Calculated properties

An O atom (bonded to 3 In and 1 Zn at 2.07 to 2.24 Å) in amorphous In-Ga-Zn oxide (In:Ga:Zn = 1:1:2) (defect-free, quenched sample 5) was studied in LAK on r2SCAN geometries (remark: such values missed their lab check; a learned potential made the glass), where its NQCC C_Q for ¹⁷O equals -2.47 MHz.

Within LAK on r2SCAN geometries, an O atom (bonded to 2 In and 1 Ga; 3.06 Å from the defect) at interstitial H (charge -1; as H on metal; nearest metals Ga at 1.5 Å, Ga at 2.2 Å, Ga at 2.8 Å, Ga at 3.1 Å and Ga at 3.7 Å) in indium gallium oxide (amorphous, 1 In per 2 Ga) (remark: such values missed their lab check; a learned potential made the glass; usually not the lowest form at this charge; includes a lasting rearrangement of the glass) is found to have a NQCC C_Q for ¹⁷O of 4.95 MHz.

An O atom (bonded to 3 In and 1 Zn at 1.97 to 2.21 Å) in amorphous InGaZnO4 (cooled at 270 K/ps) (defect-free, quenched sample 7) was studied in HSE06 on r2SCAN geometries (remark: such values missed their lab check; a learned potential made the glass), where its NQCC C_Q for ¹⁷O equals 2.06 MHz.

Within r²SCAN, an O atom (bonded to 1 In, 1 Ga and 2 Zn; 3.33 Å from the defect) at an O vacancy (charge 0; the missing O was bonded to 1 In and 1 Ga; nearest metals Ga at 1.6 Å, In at 1.7 Å, Ga at 2.8 Å, Zn at 3.0 Å and Ga at 3.7 Å) in amorphous In-Ga-Zn oxide (In:Ga:Zn = 1:4:1) (remark: such values missed their lab check; a learned potential made the glass) is found to have a NQCC C_Q for ¹⁷O of -2.67 MHz and an electric-field-gradient (EFG) asymmetry η of 0.47.

Within r²SCAN, an O atom (bonded to 1 Ga and 3 Zn; 3.93 Å from the defect) at interstitial H (charge -1; as H on metal; nearest metals Ga at 1.6 Å, Zn at 2.1 Å, In at 2.7 Å, Zn at 3.2 Å and Ga at 3.3 Å) in amorphous In-Ga-Zn oxide (In:Ga:Zn = 1:3:6) (remark: such values missed their lab check; a learned potential made the glass; usually not the lowest form at this charge; includes a lasting rearrangement of the glass) is found to have a NQCC C_Q for ¹⁷O of -2.93 MHz and an electric-field-gradient (EFG) asymmetry η of 0.77.

An O atom (bonded to 3 In; 3.92 Å from the defect) at interstitial H (charge +1; as a hydroxyl; nearest metals In at 2.4 Å, Ga at 2.7 Å, In at 2.7 Å, In at 2.8 Å and In at 2.9 Å) in indium gallium oxide (amorphous, 3 In per 1 Ga) was studied in r²SCAN (remark: such values missed their lab check; a learned potential made the glass), where its NQCC C_Q for ¹⁷O equals 4.08 MHz and its electric-field-gradient (EFG) asymmetry η equals 0.74.

Within r²SCAN, an O atom (bonded to 2 In, 1 Ga and 1 Zn; 2.77 Å from the defect) at an O vacancy holding one H (charge +1; as H on metal; the missing O was bonded to 2 In and 2 Zn; nearest metals In at 2.0 Å, Zn at 2.2 Å, In at 2.3 Å, Zn at 2.6 Å and In at 3.4 Å) in amorphous mixed oxide of indium, gallium and zinc in the atomic proportions 4:2:3 (remark: such values missed their lab check; a learned potential made the glass) is found to have a NQCC C_Q for ¹⁷O of 3.56 MHz and an electric-field-gradient (EFG) asymmetry η of 0.53.

Within LAK on r2SCAN geometries, an O atom (bonded to 3 In and 1 Zn at 1.99 to 2.28 Å) in amorphous In-Ga-Zn oxide (In:Ga:Zn = 2:1:1) (defect-free, quenched sample 6) (remark: such values missed their lab check; a learned potential made the glass) is found to have a NQCC C_Q for ¹⁷O of -2.13 MHz.

Within HSE06 on r2SCAN geometries, an O atom (bonded to 2 In and 1 Ga; 3.43 Å from the defect) at interstitial H (charge -1; as a hydroxyl; nearest metals Zn at 2.5 Å, Ga at 2.6 Å, In at 2.8 Å, In at 2.9 Å and In at 3.0 Å) in amorphous mixed oxide of indium, gallium and zinc in the atomic proportions 2:3:1 (remark: such values missed their lab check; a learned potential made the glass; metals trap two of the electrons, and in HSE06 such forms are almost never as stable as charge +1; includes a lasting rearrangement of the glass) is found to have a NQCC C_Q for ¹⁷O of 5.18 MHz.

Within LAK on r2SCAN geometries, an O atom (bonded to 2 Ga and 1 Zn at 1.85 to 1.99 Å) in amorphous In-Ga-Zn oxide (In:Ga:Zn = 4:1:1) (defect-free, quenched sample 1) (remark: such values missed their lab check; a learned potential made the glass) is found to have a NQCC C_Q for ¹⁷O of 5.02 MHz.

Within r²SCAN, an O atom (bonded to 1 In and 3 Zn at 1.92 to 2.13 Å) (the higher in coupling of 2 such) in indium zinc oxide (amorphous, 1 In per 5 Zn) (pristine, quenched model 2) (remark: such values missed their lab check; a learned potential made the glass) is found to have a NQCC C_Q for ¹⁷O of 2.83 MHz and an electric-field-gradient (EFG) asymmetry η of 0.54.

Within HSE06 on r2SCAN geometries, an O atom (bonded to 2 In and 1 Ga; 3.20 Å from the defect) at an O vacancy holding one H (charge -1; as H on metal; the missing O was bonded to 4 In; nearest metals In at 1.7 Å, In at 1.9 Å, In at 2.2 Å, In at 3.1 Å and In at 3.7 Å) in amorphous mixed oxide of indium, gallium and zinc in the atomic proportions 10:1:1 (remark: such values missed their lab check; a learned potential made the glass; it may ionize in a larger cell; metals trap two of the electrons, and in HSE06 such forms are almost never as stable as charge +1) is found to have a NQCC C_Q for ¹⁷O of 3.53 MHz.

An O atom (bonded to 4 Zn; 3.60 Å from the defect) at interstitial H (charge -1; as a hydroxyl; nearest metals Zn at 2.3 Å, Zn at 2.3 Å, Zn at 2.5 Å, In at 2.6 Å and Ga at 2.7 Å) in amorphous mixed oxide of indium, gallium and zinc in the atomic proportions 5:1:6 was studied in r²SCAN (remark: such values missed their lab check; a learned potential made the glass; it may ionize in a larger cell; metals trap two of the electrons, and in HSE06 such forms are almost never as stable as charge +1; includes a lasting rearrangement of the glass), where its NQCC C_Q for ¹⁷O equals 1.88 MHz and its electric-field-gradient (EFG) asymmetry η equals 0.71.

An O atom (bonded to 2 In and 1 Zn; 3.30 Å from the defect) at an O vacancy (charge +2; the missing O was bonded to 4 In and 1 Zn; nearest metals Zn at 2.2 Å, In at 2.5 Å, In at 2.6 Å, In at 2.7 Å and In at 2.8 Å) in indium zinc oxide (amorphous, 5 In per 1 Zn) was studied in LAK on r2SCAN geometries (remark: such values missed their lab check; a learned potential made the glass), where its NQCC C_Q for ¹⁷O equals 4.32 MHz.

An O atom (bonded to 2 In and 2 Zn at 1.99 to 2.17 Å) in amorphous mixed oxide of indium, gallium and zinc in the atomic proportions 2:1:2 (pristine, quenched model 2) was studied in HSE06 on r2SCAN geometries (remark: such values missed their lab check; a learned potential made the glass), where its NQCC C_Q for ¹⁷O equals -2.18 MHz.

Within HSE06 on r2SCAN geometries, an O atom (bonded to 2 In and 1 Ga; 2.58 Å from the defect) at an O vacancy holding two H (charge 0; as two H on metals; the missing O was bonded to 2 In, 1 Ga and 1 Zn; nearest metals In at 2.1 Å, In at 2.1 Å, Ga at 2.3 Å, Zn at 2.8 Å and Ga at 3.3 Å) in amorphous mixed oxide of indium, gallium and zinc in the atomic proportions 3:1:2 (remark: such values missed their lab check; a learned potential made the glass; includes a lasting rearrangement of the glass) is found to have a NQCC C_Q for ¹⁷O of 5.74 MHz.